Calculated properties

compound, symmetry, system, method, remark, result
surface dissociation step CH₂CCHC* + * → CH₂CCC* + H* on Ni/Si-terminated NiSi(111), -, -, harmonic transition-state theory on rev-vdW-DF2, this method missed its lab check on barriers, "base-10 logarithm of the forward reaction rate constant in s⁻¹ at 200 °C -1.3; base-10 logarithm of the forward reaction rate constant in s⁻¹ at 300 °C 1.3; base-10 logarithm of the forward reaction rate constant in s⁻¹ at 400 °C 3.1; log10 of the reverse rate constant in s⁻¹ at 300 °C, per site at unit coverages -1.2"
clean ruthenium (0001) surface, -, "reaction Hf(NMe2)4 → Hf(NMe2)3* + NMe2* (Hf(NMe2)4 = tetrakis(dimethylamido)hafnium) at a full inhibitor layer of CF3COOH (bound by CF3COOH → C2O2F3* + ½ H2; 6.3 per nm²), 1.57 nm² surface unit cell, gas-phase pressure of 10 Pa", transition-state theory on r2SCAN+rVV10, "not checked against measurements; from a constrained structure, not a true saddle; the adsorbed precursor is ionized, so this holds only at about one per cell; the inhibitors move aside, over an unknown barrier; with estimated vibrations", base-10 logarithm of the Arrhenius A factor for reaction from the adsorbed precursor state in s⁻¹ at 250 °C 8.6; log10(k/s⁻¹) from the adsorbed state at 250 °C -46.6
H/Si(001)-(2×1) (fully covered apart from the reacting sites), -, "band of the wag of GeH2 bonded to two Si (mixed with the twist of GeH2 bonded to two Si; one mode per cell) at the reacting site before the step Cl* + H* → HCl(g) (with both atoms from the first of two neighbouring top atoms that aren't dimerised (SiH-Cl and GeH-H); each site atom also has an outer H), cell area 2.4 nm²", r2SCAN+rVV10, "not checked against measurements; this method's intensities are noisy on Si and Ge, and weak ones by twofold or more", IR intensity per cell with the field normal to the surface 0.0 km/mol
"Pd/1T-PtSe₂ monolayer with one upper-face Se monovacancy (one Pd atom, no substrate)", -, activated state for permeation through the membrane, r2SCAN+rVV10, -, "z − z_mid, with z_mid the mid-plane of the sheet -0.36 Å; net atomic charge of Pd from Bader analysis 0.09 e; Pd magnetic moment (Hirshfeld) 0.00 Bohr magnetons; total magnetization 0 Bohr magnetons; nearest-neighbor Pd–Pt distance 2.40 Å; nearest-neighbor Pd–Se distance 2.45 Å"
zinc-blende SiGe, F-43m, "vacancy of Si, an ordered alloy, in its lowest form at each charge", HSE06, not checked against measurements, "trace of the relaxation volume tensor for q = +1, EF at the VBM -6.7 Å³; relaxation volume at charge +1, Fermi level at the bottom of the conduction band -9.5 Å³; biaxial strain coefficient of the defect formation energy ((001) plane, tensile positive), lowest value over all orientations, charge state +1, Fermi energy at the valence-band edge 14 meV/%; maximum dE_f/dε over defect orientations for biaxial tensile strain in the (001) plane, q = +1, EF at the VBM 62 meV/%; strain derivative of the defect formation energy for uniaxial stress along [110] (tensile strain positive), charge state +1, EF at the VBM, minimum over defect orientations -24 meV/%; strain coefficient of the formation energy (tension positive) for uniaxial loading along [110] with free lateral relaxation, most positive over orientations, charge +1, Fermi level at EV 38 meV/%"
dissociative ionization of gaseous FeI₂(CO) into FeI(CO) + I⁺ + 2 e⁻ by electron impact, -, -, ωB97M-V//ωB97X-D3(BJ), "not checked against measurements; includes a large, rough spin-orbit shift", thermochemical threshold Eth(0 K) 12.57 eV
reaction O2* → 2 O* on Al-terminated RuAl(100) precovered with 16.7 O per nm², -, surface cell area 1.07 nm², r2SCAN+rVV10//rev-vdW-DF2, "the same calculation in rev-vdW-DF2 missed its lab check on clean surfaces' barriers; the surface itself rearranges; the layer rearranges into a lower form than its reference; the layer has a lower arrangement that the search missed; the barrier may be too high, as the path starts above the reactants' lowest state; counts from the reactant's rearranged layer; the top may be too high, as its layer is in a higher form than the reactant's; no saddle was found on the path", proposed-path E_max relative to infinitely separated product adsorbates 8.85 eV
rutile TiO₂ with 2 Ti replaced by Al and 1 oxygen vacancy in a supercell of 8 formula units, -, "most stable candidate in the search, +2% biaxially strained (100) layer with P1 symmetry, rutile prototype axes", PBEsol on r2SCAN+rVV10 geometries, this method missed its lab check, ε∞ along a 5.46; high-frequency relative permittivity ε∞ in the b direction 5.68; electronic (ion-clamped) permittivity along c 6.50
OH-terminated 4H-SiC(0001) (one OH per surface Si atom), -, "band of the antisymmetric Si-O stretch of O bonded to two Si (one mode per cell) at the reacting site after the step O-H* + SiMe3(NMe2) → O-SiMe3* + HNMe2, cell area 1.0 nm²", rev-vdW-DF2, an idealized termination; the product may have lower forms, harmonic frequency ω 1009 cm^-1
reaction SiH3N(CH3)2* → SiH2N(CH3)2* + H* on Co/Si-terminated CoSi(100) precovered with 1.3 iPr-amd per nm², -, "1.56 nm² cell, iPr-amd: N,N'-diisopropylacetamidinate", optB88-vdW//rev-vdW-DF2, the same calculation in rev-vdW-DF2 missed its lab check on clean surfaces' barriers; the clean surface's cell may differ in width, "coverage-induced shift of the transition-state energy from its clean-surface value, both relative to the gas phase 0.76 eV"
β-Si₃N₄(0001) surface with 6.0 NH₂ groups and 6.0 NH groups per nm², -, "etch step (*N)2(*NH)SiCl + HF(g) → (*N)2SiClF···*NH2 (HF adding across the Si-N back bond (to *NH)), 1.50 nm² surface cell", r2SCAN+rVV10, -, bond length d_Si–F in the product for the bond formed in the reaction 1.69 Å; bond length d_N–H in the product for the bond formed in the reaction 1.04 Å
Pt(CH₂CHCH₂)₂–purge–Si₂H₆–purge sequence for thermal ALD of PtSi on the Si-terminated PtSi(011) substrate (lattice constants b < a < c), -, "doses: 10 Pa for 2 s then 100 Pa for 10 s, with 5 s purges", a mean-field microkinetic model on r2SCAN+rVV10//rev-vdW-DF2 (worse than guessing on published processes), "this model missed its lab check; growth from the precursor alone may be false; the model has no sink for the precursor's carbon, so any that stays limits growth; saturation is unsure, as dense layers rebuild the surface", "T_low of the atomic layer deposition window, scanned from 50 to 400 °C 150 °C"